RPBE predicts that Zn₅Ni₅CdCa [#156] (remark: doubtful: the cell and its end members may not have kept one structure) has an energy of mixing from Ca2Ni5Zn5 and Cd2Ni5Zn5 in the P-3m1 structure of 4.865 meV/atom.